Computed values

Crystal, Case, Method, Remark, Result
gaseous Me2S2⁻, "doublet, anion of: dimethyl disulfide", ωB97X-D3(BJ), -, zero-point energy EZP 2.057 eV
gaseous BMe2(PH3)⁺, "singlet, cation of: dimethyl(phosphine)boron", ωB97X-D3(BJ), -, zero-point energy EZP 2.848 eV
gaseous Si(O)Me2⁺, "doublet, cation of: dimethyloxosilicon", ωB97X-D3(BJ), -, zero-point energy EZP 2.065 eV
gaseous WOCl4(NCMe), name: (acetonitrile)tetrachlorooxotungsten, ωB97X-D3(BJ), -, zero-point energy EZP 1.536 eV
gaseous AlClBr⁻, "singlet, anion of: bromochloroaluminium", ωB97X-D3(BJ), -, zero-point energy EZP 0.048 eV
gaseous SiF2ClBr⁺, "doublet, cation of: bromochlorodifluorosilane", ωB97X-D3(BJ), -, zero-point energy EZP 0.249 eV; lowest harmonic vibrational frequency 98 cm-1; highest harmonic frequency 1100 cm-1
gaseous CrH2⁻, "sextet, anion of: chromium dihydride", ωB97X-D3(BJ), -, zero-point energy EZP 0.197 eV
gaseous MoCpF⁺, "quartet, cation of: (cyclopentadienyl)fluoromolybdenum", ωB97X-D3(BJ), -, zero-point energy EZP 2.383 eV
gaseous triaz, "name: the neutral radical of the 1,3-diisopropyltriazenido ligand", ωB97X-D3(BJ), -, zero-point energy EZP 5.510 eV
gaseous ScCp3⁻, "doublet, anion of: tris(cyclopentadienyl)scandium", ωB97X-D3(BJ), -, zero-point energy EZP 6.836 eV
gaseous AlMe2(NMe2)⁻, "doublet, anion of: (dimethylamido)dimethylaluminium", ωB97X-D3(BJ), the ion is at best metastable, zero-point energy EZP 4.127 eV
gaseous Ru(CO)3(py)⁻, "doublet, anion of: tricarbonyl(pyridine)ruthenium", ωB97X-D3(BJ), -, zero-point energy EZP 3.077 eV
gaseous TaO(OMe)2⁺, "singlet, cation of: dimethoxooxotantalum", ωB97X-D3(BJ), -, zero-point energy EZP 2.395 eV
gaseous GeCl2Br2, name: dibromodichlorogermane, ωB97X-D3(BJ), -, zero-point energy EZP 0.137 eV; lowest harmonic vibrational frequency 92 cm-1; highest harmonic frequency 472 cm-1
gaseous RuCp(allyl)(CO)⁻, "doublet, rearranged, anion of: (allyl)(carbonyl)(cyclopentadienyl)ruthenium", ωB97X-D3(BJ), the ion is at best metastable, zero-point energy EZP 4.380 eV
gaseous AlH(OMe)2, name: hydridodimethoxoaluminium, ωB97X-D3(BJ), -, zero-point energy EZP 2.498 eV
gaseous CClBr3⁻, "doublet, anion of: tribromochloromethane", ωB97X-D3(BJ), -, zero-point energy EZP 0.175 eV; lowest harmonic vibrational frequency 54 cm-1; highest harmonic frequency 790 cm-1
gaseous SiMe3(CF3), name: trimethyl(trifluoromethyl)silane, ωB97X-D3(BJ), -, zero-point energy EZP 3.426 eV
gaseous SiHF2Cl, name: chlorodifluorosilane, ωB97X-D3(BJ), -, zero-point energy EZP 0.458 eV; lowest harmonic vibrational frequency 228 cm-1; highest harmonic frequency 2365 cm-1
gaseous VH, name: vanadium monohydride, ωB97X-D3(BJ), -, zero-point energy EZP 0.100 eV; harmonic wave number ν̃_harm 1608 cm-1
gaseous HfFCl2⁻, "singlet, anion of: dichlorofluorohafnium", ωB97X-D3(BJ), -, zero-point energy EZP 0.091 eV
gaseous HfEtCl3⁻, "doublet, anion of: trichloro(ethyl)hafnium", ωB97X-D3(BJ), -, zero-point energy EZP 1.807 eV
gaseous GaH(OH2), name: aquahydridogallium, ωB97X-D3(BJ), -, zero-point energy EZP 0.779 eV; lowest harmonic vibrational frequency 176 cm-1; highest harmonic frequency 3946 cm-1
gaseous Ti(OMe)2⁻, "doublet, anion of: dimethoxotitanium", ωB97X-D3(BJ), -, zero-point energy EZP 2.221 eV